Computed values

We ran RPA+ on HSE06's orbitals on migration of the zirconium interstitial in aluminum oxide (Al$_{2}$O$_{3}$) (corundum, q=+2) (remark: r2SCAN's value in the smaller cell, where this and the later corrections are taken, differs from the larger cell's by 0.22 eV; this method missed its lab check) and found that its migration energy along the [0 0 1] direction is 2.93 eV. We ran DFT-r2SCAN on vacancy-mediated titanium diffusion on the zirconium sublattice in zirconium oxide (ZrO$_{2}$) in P2$_{1}$/c, #14 (monoclinic, q=-4) and found that its migration energy along [0 0 1] is 2.28 eV, its highest transition state energy for dopant hopping is 2.28 eV, its two-dimensional migration barrier ΔE$_{m}$ in the (1 0 0) plane (upper limit) is 2.46 eV and its E$_{m}$ (3D, upper bound) is 3.77 eV. We ran DFT-r2SCAN on migration of the potassium interstitial in aluminum nitride (AlN) (q=+1) (remark: r2SCAN's barrier changed by +0.34 eV from the smaller supercell to the larger, so it may not be converged in the cell's size; this method missed its lab check) and found that its migration energy within the (0 0 1) plane is 0.97 eV. We ran HSE06 on a learned potential's paths on barium vacancy diffusion in rocksalt BaO (ion charge: 2, path: the easiest) and found that its migration barrier is 1.27 eV.